We ran MACE-MPA-0 (machine-learned potential) on In2GaAlO6 [R3] (+2.25% uniaxial strain along [0001], other dimensions held) and found that its energy relative to the unstrained cell is 5.079 meV/atom and its uniaxial stress, positive in tension is 6.372 GPa.
When monoclinic ZrSnS2Se2 [Pm] (under biaxial strain of +3.6% in the (100) plane) is calculated with DFT (LDA), the energy relative to the unstrained cell is 18.94 meV/atom and the mean in-plane stress, positive in tension is 3.591 GPa.
When cubic strontium hydride fluoride [F-43m] (under biaxial strain of -1.5% in the (001) plane) is calculated with DFT-PBE, the energy relative to the unstrained cell is 2.426 meV/atom and the mean in-plane stress, positive in tension is -1.565 GPa.
When trigonal SnSi4C5 [P3m1] (under biaxial strain of -3.6% in the (0001) plane) is calculated with GFN1-xTB (tight binding), the energy relative to the unstrained cell is 50.14 meV/atom and the mean in-plane stress, positive in tension is -20.20 GPa.
When rhombohedral magnesium metastannate [R32] (uniaxial strain ∥ [11-20]: -2.4%) is calculated with DFT-PBEsol, the energy relative to the unstrained cell is 4.365 meV/atom and the uniaxial stress, positive in tension is -4.868 GPa.
We ran DFT-r2SCAN on Na3As-type lithium phosphide (under biaxial strain of +3% in the (0001) plane, other dimensions fixed) and found that its energy relative to the unstrained cell is 9.466 meV/atom and its mean in-plane stress, positive in tension is 3.219 GPa.
When Ge3Si5C4 [Pm] (-1.6% biaxial strain in the (100) plane) is calculated with PET-OMAD-S (machine-learned potential), the energy relative to the unstrained cell is 4.503 meV/atom and the mean in-plane stress, positive in tension is -3.425 GPa.
We ran DFT-PBE on CoNi3Si8 [Pm-3m] (+0.5% biaxial strain in the (001) plane) and found that its energy relative to the unstrained cell is 0.442 meV/atom and its mean in-plane stress, positive in tension is 1.073 GPa.
When monoclinic FeCo4 [C2/m] (uniaxial strain ∥ [100]: +2%) is calculated with MEAM (force field), the energy relative to the unstrained cell is 3.894 meV/atom and the uniaxial stress, positive in tension is 5.329 GPa.
We ran PET-OMat-S+D3(BJ) (machine-learned potential) on SnPt2S6 [P-3m1] (-1% biaxial strain in the (0001) plane) and found that its energy relative to the unstrained cell is 2.247 meV/atom and its mean in-plane stress, positive in tension is -1.945 GPa.
When orthorhombic Sc2AlN3 [Immm] (under biaxial strain of +1.5% in the (001) plane) is calculated with CHGNet 0.3.0+D3(BJ) (machine-learned potential), the energy relative to the unstrained cell is 4.793 meV/atom and the mean in-plane stress, positive in tension is 5.050 GPa.
We ran GFN1-xTB (tight binding) on InGaAlP3 [P3m1] (+3% biaxial strain in the (0001) plane) and found that its energy relative to the unstrained cell is 17.04 meV/atom and its mean in-plane stress, positive in tension is 3.797 GPa.
When zinc blende aluminum nitride (uniaxial strain ∥ [111]: +1.5%) is calculated with MEAM (force field), the energy relative to the unstrained cell is 1.893 meV/atom and the uniaxial stress, positive in tension is 3.937 GPa.
When rhombohedral MnCo3 [R-3m] (under biaxial strain of -1.5% in the (0001) plane) is calculated with MEAM (force field), the energy relative to the unstrained cell is 6.404 meV/atom and the mean in-plane stress, positive in tension is -6.239 GPa.
We ran PET-OMat-S (machine-learned potential) on spinel nickel cobalt sulfide (uniaxial strain ∥ [001]: +1.5%) and found that its energy relative to the unstrained cell is 1.372 meV/atom and its uniaxial stress, positive in tension is 2.058 GPa.
We ran DFT-PBE on trigonal CdZn3S4 [P3m1] (under biaxial strain of +1.5% in the (10-10) plane, other dimensions fixed) and found that its energy relative to the unstrained cell is 4.429 meV/atom and its mean in-plane stress, positive in tension is 2.125 GPa.
When trigonal Cd6SeSTe4 [P3] (uniaxial [1-100] strain of +2.4%, laterally clamped) is calculated with PET-OMAD-S (machine-learned potential), the energy relative to the unstrained cell is 3.523 meV/atom and the uniaxial stress, positive in tension is 1.461 GPa.
We ran DFT-PBEsol on rutile titanium dioxide [P42/mnm] (under biaxial strain of -2.4% in the (100) plane) and found that its energy relative to the unstrained cell is 11.99 meV/atom and its mean in-plane stress, positive in tension is -7.515 GPa.
We ran PET-MAD-S 1.6 (machine-learned potential) on tetragonal Mo5Ge3 [I4/mcm] (under biaxial strain of +1.6% in the (001) plane) and found that its energy relative to the unstrained cell is 9.686 meV/atom and its mean in-plane stress, positive in tension is 6.405 GPa.
When orthorhombic TaVO5 [Pmn21] (under biaxial strain of +0.8% in the (010) plane) is calculated with DFT-PBE, the energy relative to the unstrained cell is 1.644 meV/atom and the mean in-plane stress, positive in tension is 2.423 GPa.
We ran SevenNet-0 (machine-learned potential) on Tl3NbSe4 [I-43m] (+2% biaxial strain in the (110) plane, other dimensions held) and found that its energy relative to the unstrained cell is 2.331 meV/atom and its mean in-plane stress, positive in tension is 0.559 GPa.
We ran Tersoff (force field) on cubic GeSi7 [P-43m] (under biaxial strain of -1.5% in the (001) plane) and found that its energy relative to the unstrained cell is 4.348 meV/atom and its mean in-plane stress, positive in tension is -2.249 GPa.
We ran PET-OMAD-S (machine-learned potential) on cubic RbSrLaTeO6 [F-43m] (under biaxial strain of -1.6% in the (111) plane) (remark: doubtful: the cells may differ in a second way, such as a distortion that only some of them made, so their differences needn't come from the stated change) and found that its energy relative to the unstrained cell is -22.59 meV/atom and its mean in-plane stress, positive in tension is 1.752 GPa.
When cubic nickel disilicide [Fm-3m] (under biaxial strain of +3% in the (111) plane, other dimensions fixed) is calculated with GFN1-xTB (tight binding), the energy relative to the unstrained cell is 16.56 meV/atom and the mean in-plane stress, positive in tension is 5.311 GPa.
We ran PET-OMat-S (machine-learned potential) on trigonal HfZrNbN3 [P3m1] (under biaxial strain of +2.4% in the (0001) plane, other dimensions fixed) and found that its energy relative to the unstrained cell is 22.40 meV/atom and its mean in-plane stress, positive in tension is 12.21 GPa.
We ran DFT (LDA) on rhombohedral Ge2Si3 [R-3m] (under biaxial strain of +4.5% in the (11-20) plane, other dimensions fixed) and found that its energy relative to the unstrained cell is 51.29 meV/atom and its mean in-plane stress, positive in tension is 8.102 GPa.
When monoclinic Sb4SSe2Te3 [Cm] (under biaxial strain of -1% in the (001) plane) is calculated with PBE+D3(BJ), the energy relative to the unstrained cell is 1.240 meV/atom and the mean in-plane stress, positive in tension is -0.691 GPa.
When baddeleyite-type hafnium oxide (under biaxial strain of +3% in the (100) plane, other dimensions fixed) is calculated with PET-OMat-S (machine-learned potential), the energy relative to the unstrained cell is 29.19 meV/atom and the mean in-plane stress, positive in tension is 11.48 GPa.
When WO3 [Cmcm] (-2% uniaxial strain along [100]) is calculated with MACE-MPA-0 (machine-learned potential), the energy relative to the unstrained cell is 3.324 meV/atom and the uniaxial stress, positive in tension is -3.714 GPa.
We ran EAM (force field) on Mo12Pt2AgAl [P2/m] (-2% biaxial strain in the (010) plane) and found that its energy relative to the unstrained cell is 19.18 meV/atom and its mean in-plane stress, positive in tension is -9.675 GPa.
We ran rigid-ion Morse (force field) on orthorhombic TiSi3O8 [Cmmm] (under biaxial strain of -1.6% in the (100) plane) and found that its energy relative to the unstrained cell is 8.222 meV/atom and its mean in-plane stress, positive in tension is -9.513 GPa.
We ran GFN1-xTB (tight binding) on a sheet of PtSe2 (+1.5% biaxial strain in its plane) and found that its energy relative to the unstrained cell is 3.953 meV/atom and its mean in-plane stress, positive in tension is 1.029 N/m.